First-principles data

Compound & Space group & System & Method & Remark & Result \\
\hline
zircon-type HfSiO4 & - & nitrogen substituting for oxygen, charge 0, spin 1/2, about Cs symmetry, nucleus: O with 1 Si at 1.62 Å and 2 Hf at 2.11 to 2.26 Å, 2.81 Å from the atom with the most spin, mean of 2 alike & HSE06 & - & Fermi contact hyperfine coupling a_iso of ¹⁷O -2.26 MHz; oxygen-17 anisotropic hyperfine constant b, defined by A∥ = a + 2b -2.67 MHz; Voronoi spin population of the atom 0.013 electrons; PAW-sphere p spin population of the atom 0.011 electrons \\
α-quartz SiO2 & - & iron substituting for silicon, charge +1, spin 3/2, about C2 symmetry, nucleus: O with 1 Si at 1.66 Å and 1 Fe at 1.69 Å, 1.69 Å from the atom with the most spin, mean of 2 alike & DD-PBE0 on HSE06 geometries & - & Fermi contact hyperfine coupling a_iso of ¹⁷O -26.2 MHz; oxygen-17 anisotropic hyperfine constant b, defined by A∥ = a + 2b 9.12 MHz; eQV_zz/h at the ¹⁷O nucleus -4.91 MHz; Voronoi spin population of the atom 0.060 electrons \\
alpha-Al2O3 & - & oxygen interstitial, charge +2, spin 1, about C1 symmetry, nucleus: O with 4 Al at 1.87 to 2.02 Å, 2.19 Å from the atom with the most spin & r2SCAN on HSE06 geometries & a lower, rearranged state exists; the ground state is unsure; in a test radical the isotropic part was over 25% off the all-electron value & Fermi contact hyperfine coupling a_iso of ¹⁷O -17.5 MHz; oxygen-17 anisotropic hyperfine constant b, defined by A∥ = a + 2b -17.0 MHz \\
ZrHfO4 & Pc, #7 & lanthanum substituting for hafnium, polar orthorhombic phase, Hf and Zr in alternate (001) planes, charge +2, spin 3/2, about C1 symmetry, nucleus: O with 2 Zr at 2.09 to 2.12 Å, 1 O at 2.25 Å and 1 La at 2.43 Å, 4.38 Å from the atom with the most spin & HSE06 & a lower, rearranged state exists; the defect's images may have set the spin's place & Fermi contact hyperfine coupling a_iso of ¹⁷O -19.8 MHz; oxygen-17 anisotropic hyperfine constant b, defined by A∥ = a + 2b -23.1 MHz; eQV_zz/h at the ¹⁷O nucleus -7.13 MHz; quadrupolar asymmetry parameter η_Q 0.20; Voronoi spin population of the atom 0.437 electrons; local s-channel spin population (PAW-sphere projection) 0.010 electrons \\
ZnGaInO4 & P2/m, #10 & zinc-on-indium antisite defect, Ga and Zn ordered in rows, charge +1, spin 1, on the In site with 6 O at a mean 2.19 Å, about Cs symmetry, nucleus: O with 2 Zn at 2.06 to 2.09 Å and 2 In at 2.19 to 2.24 Å, with the most spin, mean of 2 alike & HSE06 & - & Fermi contact hyperfine coupling a_iso of ¹⁷O -14.4 MHz; oxygen-17 anisotropic hyperfine constant b, defined by A∥ = a + 2b -36.2 MHz; eQV_zz/h at the ¹⁷O nucleus -8.87 MHz; quadrupolar asymmetry parameter η_Q 0.05; Voronoi spin population of the atom 0.462 electrons; local s-channel spin population (PAW-sphere projection) 0.007 electrons \\
monoclinic HfO2 & - & indium substituting for hafnium, charge +1, spin 1, about C1 symmetry, nucleus: O with 2 Hf at 2.07 to 2.10 Å, 1 O at 2.32 Å and 1 In at 2.50 Å, 2.98 Å from the atom with the most spin & DD-PBE0 on HSE06 geometries & a lower, rearranged state exists & Fermi contact hyperfine coupling a_iso of ¹⁷O -23.0 MHz; oxygen-17 anisotropic hyperfine constant b, defined by A∥ = a + 2b -46.8 MHz; eQV_zz/h at the ¹⁷O nucleus -11.1 MHz; Voronoi spin population of the atom 0.600 electrons \\
ZrSiO4 & I41/amd & vacancy of Si, charge -3, spin 1/2, about Cs symmetry, nucleus: O with 1 Si at 1.62 Å and 2 Zr at 2.27 to 2.28 Å, 2.23 Å from the atom with the most spin & PBEsol on HSE06 geometries & this charge is never the stable one & Fermi contact hyperfine coupling a_iso of ¹⁷O -69.9 MHz; oxygen-17 anisotropic hyperfine constant b, defined by A∥ = a + 2b -16.4 MHz; eQV_zz/h at the ¹⁷O nucleus -3.97 MHz; Voronoi spin population of the atom 0.104 electrons \\
hexagonal La2O3 & P-3m1 & vacancy of O, charge +1, spin 1/2, on the O site with 6 La at a mean 2.73 Å, about D3d symmetry, nucleus: O with 6 La at 2.69 to 2.76 Å, 5.11 Å from the atom with the most spin, mean of 2 alike & DD-PBE0 on HSE06 geometries & - & Fermi contact hyperfine coupling a_iso of ¹⁷O -0.54 MHz; oxygen-17 anisotropic hyperfine constant b, defined by A∥ = a + 2b -0.07 MHz; eQV_zz/h at the ¹⁷O nucleus 0.58 MHz; Voronoi spin population of the atom 0.000 electrons \\
bixbyite In2O3 & - & indium monovacancy, charge +2, spin 3/2, on the In site with 6 O at a mean 2.19 Å, about C2 symmetry, nucleus: O with 3 In at 2.17 to 2.27 Å, with the most spin, mean of 2 alike & PBEsol on HSE06 geometries & a lower, rearranged state exists; the state is in doubt; the ground state is unsure; not a gapped ground state in this method & Fermi contact hyperfine coupling a_iso of ¹⁷O -6.63 MHz; oxygen-17 anisotropic hyperfine constant b, defined by A∥ = a + 2b -27.1 MHz; eQV_zz/h at the ¹⁷O nucleus -7.11 MHz; Voronoi spin population of the atom 0.573 electrons \\
monoclinic Ga2O3 & - & complex formed by carbon substituting for oxygen and carbon substituting for oxygen, charge -1, spin 1/2, on the O site with 3 Ga at a mean 1.87 Å and the O site with 3 Ga at a mean 1.87 Å, about C2h symmetry, nucleus: O with 4 Ga at 1.86 to 2.25 Å, 2.8 Å from the atom with the most spin, mean of 4 alike & DD-PBE0 on HSE06 geometries & - & Fermi contact hyperfine coupling a_iso of ¹⁷O 1.73 MHz; oxygen-17 anisotropic hyperfine constant b, defined by A∥ = a + 2b -1.32 MHz; eQV_zz/h at the ¹⁷O nucleus 3.23 MHz; Voronoi spin population of the atom 0.006 electrons \\
4H-SiC & - & oxygen interstitial defect, 4H polytype, charge -1, spin 1/2, about Cs symmetry, nucleus: O with 1 C at 1.41 Å and 2 Si at 1.63 to 2.01 Å, part of the defect, 1.63 Å from the atom with the most spin & HSE06 & this charge is never the stable one; probably depends on the cell's size & Fermi contact hyperfine coupling a_iso of ¹⁷O -41.5 MHz; oxygen-17 anisotropic hyperfine constant b, defined by A∥ = a + 2b -0.36 MHz; eQV_zz/h at the ¹⁷O nucleus -8.75 MHz; quadrupolar asymmetry parameter η_Q 0.46; Voronoi spin population of the atom 0.010 electrons; local s-channel spin population (PAW-sphere projection) 0.004 electrons \\
tetragonal TiSrO3 & - & aluminum substituting for titanium, charge +1, spin 1, about C1 symmetry, nucleus: O with 1 Al at 1.87 Å, 1 Ti at 2.04 Å and 4 Sr at 2.76 to 2.81 Å, 2.58 Å from the atom with the most spin & HSE06 & some of the distortion may be the host's own & Fermi contact hyperfine coupling a_iso of ¹⁷O -15.0 MHz; oxygen-17 anisotropic hyperfine constant b, defined by A∥ = a + 2b 9.29 MHz; eQV_zz/h at the ¹⁷O nucleus -1.78 MHz; quadrupolar asymmetry parameter η_Q 0.54; Voronoi spin population of the atom 0.216 electrons; local s-channel spin population (PAW-sphere projection) 0.005 electrons \\
Si2N2O & Cmc21 & Al on Si's site, charge +1, spin 1, about C1 symmetry, nucleus: O with 2 Si at 1.60 to 1.64 Å, 2.65 Å from the atom with the most spin, mean of 2 alike & r2SCAN on HSE06 geometries & in a test radical the isotropic part was over 25% off the all-electron value & Fermi contact hyperfine coupling a_iso of ¹⁷O -5.50 MHz; oxygen-17 anisotropic hyperfine constant b, defined by A∥ = a + 2b -2.85 MHz \\
MgO & Fm-3m & C on O's site, charge 0, spin 1, about D3d symmetry, nucleus: O with 6 Mg at 2.10 to 2.14 Å, 2.97 Å from the atom with the most spin, mean of 6 alike & PBEsol on HSE06 geometries & - & Fermi contact hyperfine coupling a_iso of ¹⁷O -7.39 MHz; oxygen-17 anisotropic hyperfine constant b, defined by A∥ = a + 2b -3.82 MHz; eQV_zz/h at the ¹⁷O nucleus 0.36 MHz; Voronoi spin population of the atom 0.046 electrons \\
GaN & - & complex formed by oxygen substituting for nitrogen and a gallium monovacancy, charge 0, spin 1, about Cs symmetry, nucleus: O with 3 Ga at 1.90 to 1.91 Å, part of the defect, 3.61 Å from the atom with the most spin & HSE06 & the ground state is unsure & Fermi contact hyperfine coupling a_iso of ¹⁷O 0.52 MHz; oxygen-17 anisotropic hyperfine constant b, defined by A∥ = a + 2b -0.29 MHz; eQV_zz/h at the ¹⁷O nucleus 5.75 MHz; quadrupolar asymmetry parameter η_Q 0.03; Voronoi spin population of the atom 0.002 electrons; PAW-sphere p spin population of the atom 0.002 electrons \\
rutile TiO2 & P4_2/mnm, #136 & gallium substituting for titanium, charge 0, spin 1/2, about C1 symmetry, nucleus: O with 3 Ti at 1.92 to 2.01 Å, 2.74 Å from the atom with the most spin, mean of 2 alike & DD-PBE0 on HSE06 geometries & - & Fermi contact hyperfine coupling a_iso of ¹⁷O -2.83 MHz; oxygen-17 anisotropic hyperfine constant b, defined by A∥ = a + 2b -4.35 MHz; eQV_zz/h at the ¹⁷O nucleus 1.44 MHz; Voronoi spin population of the atom 0.024 electrons \\
m-ZrO2 & - & carbon substituting for oxygen, charge +3, spin 1/2, on the O site with 3 Zr at a mean 2.09 Å, about C1 symmetry, nucleus: O with 4 Zr at 2.14 to 2.32 Å, 2.56 Å from the atom with the most spin & r2SCAN on HSE06 geometries & in a test radical the isotropic part was over 25% off the all-electron value & Fermi contact hyperfine coupling a_iso of ¹⁷O -12.9 MHz; oxygen-17 anisotropic hyperfine constant b, defined by A∥ = a + 2b -3.02 MHz \\
Si & - & complex formed by a fluorine interstitial defect and an oxygen interstitial defect, charge 0, spin 1/2, about Cs symmetry, nucleus: O with 2 Si at 1.61 to 1.65 Å, part of the defect, 3.42 Å from the atom with the most spin & HSE06 & this charge is never the stable one & Fermi contact hyperfine coupling a_iso of ¹⁷O -2.90 MHz; oxygen-17 anisotropic hyperfine constant b, defined by A∥ = a + 2b -0.45 MHz; eQV_zz/h at the ¹⁷O nucleus -4.33 MHz; quadrupolar asymmetry parameter η_Q 0.72; Voronoi spin population of the atom 0.006 electrons; PAW-sphere p spin population of the atom 0.002 electrons \\
α-quartz GeO2 & P3121 & N on O's site, charge +1, spin 1, about C1 symmetry, nucleus: O with 2 Ge at 1.75 Å, 3.05 Å from the atom with the most spin & DD-PBE0 on HSE06 geometries & a lower, rearranged state exists & Fermi contact hyperfine coupling a_iso of ¹⁷O -3.83 MHz; oxygen-17 anisotropic hyperfine constant b, defined by A∥ = a + 2b -1.19 MHz; eQV_zz/h at the ¹⁷O nucleus -7.38 MHz; Voronoi spin population of the atom 0.012 electrons \\
wurtzite ZnO & P63mc & N on O's site next to N on O's site, charge +1, spin 1/2, about C1 symmetry, nucleus: O with 4 Zn at 1.92 to 1.98 Å, 3.82 Å from the atom with the most spin & r2SCAN on HSE06 geometries & this charge is never the stable one; in a test radical the isotropic part was over 25% off the all-electron value & Fermi contact hyperfine coupling a_iso of ¹⁷O -19.5 MHz; oxygen-17 anisotropic hyperfine constant b, defined by A∥ = a + 2b -2.82 MHz \\